Computed values

gaseous SrS (name: strontium monosulfide) was studied in ωB97M-V//ωB97X-D3(BJ), where its strontium 5s content of the orbital containing the added electron in the relaxed negative ion equals 64 %, its sulfur 3p content of the orbital containing the added electron in the relaxed negative ion equals 10 %, its excess-electron MO fraction outside the free atoms' occupied AO shells (optimized anion) equals 24 % and its rms radius of the added electron's orbital at the anion equilibrium geometry equals 3.2 Å.